crystal  system  functional  remark  on-site force constant of I along the softest direction [eV/Å²]  intermediate principal on-site spring constant k<sub>mid</sub> of iodine [eV/Å²]  largest eigenvalue of the on-site force-constant matrix of I [eV/Å²]
diamond cubic elemental silicon  I on a lattice site (I<sub>Si</sub>), charge +2, 1 unpaired electron  DFT-PBEsol  from a small supercell, whose images affect the defect strongly  3.5  3.5  4.2